Simulation summary

vdW-DF2 predicts that BaHOBr in No. 186 (remark: without LO-TO splitting) has a highest phonon wavenumber at q = 0 (without LO–TO splitting) of 3458 1/cm. SevenNet-l3i5 (machine-learned potential) gives Cu₃Sn₄ in No. 12 (remark: without LO-TO splitting) a highest phonon wavenumber at q = 0 (without LO–TO splitting) of 178 1/cm. HSE06 hybrid DFT predicts that Ga3AlSbAs3 in P3m1 (remark: without LO-TO splitting) has a highest phonon wavenumber at q = 0 (without LO–TO splitting) of 364 1/cm. r2SCAN meta-GGA predicts that InGa2SbAs4 in Pmm2 (remark: without LO-TO splitting) has a highest phonon wavenumber at q = 0 (without LO–TO splitting) of 245 1/cm. SevenNet-0+D3(BJ) (machine-learned potential) gives AcScSO₆ in No. 149 (remark: without LO-TO splitting) a highest phonon wavenumber at q = 0 (without LO–TO splitting) of 712 1/cm. DFT (PBEsol) gives AuGeP₂ in No. 122 (remark: without LO-TO splitting) a highest phonon wavenumber at q = 0 (without LO–TO splitting) of 356 1/cm. DFT (PBEsol) predicts that Ta₃Cu₂ in No. 139 (lattice fixed to that of V₃Cu₂) (remark: without LO-TO splitting) has a highest phonon wavenumber at q = 0 (without LO–TO splitting) of 298 1/cm. PET-MAD-S 1.6 (machine-learned potential) predicts that Ga₃AlBP₅ in No. 44 (remark: without LO-TO splitting) has a highest phonon wavenumber at q = 0 (without LO–TO splitting) of 646 1/cm. PET-OMat-S (machine-learned potential) predicts that Ti2GeC in R3m (remark: without LO-TO splitting) has a highest phonon wavenumber at q = 0 (without LO–TO splitting) of 627 1/cm. r2SCAN meta-GGA gives RuGa₂ in No. 70 (under 1.5 GPa) (remark: without LO-TO splitting) a highest phonon wavenumber at q = 0 (without LO–TO splitting) of 297 1/cm. PET-OMat-S (machine-learned potential) predicts that Ti4ZnCoN2 in Amm2 (+2.4% biaxial strain in the (010) plane) (remark: without LO-TO splitting) has a highest phonon wavenumber at q = 0 (without LO–TO splitting) of 599 1/cm. HSE06 hybrid DFT gives IrWO5 in I4mm (remark: doubtful; without LO-TO splitting) a highest phonon wavenumber at q = 0 (without LO–TO splitting) of 1038 1/cm.